Calculated properties

wurtzite aluminum nitride, zirconium–zirconium defect pair (Zr(Al)–Zr(Al)), charge -2, atom: Zr with 5 N at 2.14 to 2.73 Å and 1 Zr at 2.74 Å, part of the defect
functional: DFT (r2SCAN)
QTAIM atomic charge of Zr in the ground state: 1.49 e

Al(N(CH3)2)F adsorbed on Al-terminated NiAl(100)
functional: optB88-vdW//rev-vdW-DF2
remark: the same calculation in rev-vdW-DF2 missed its lab check
formation energy with Al(s), CH4(g), NH3(g), HF(g) and H2(g) as reference species: -2.15 eV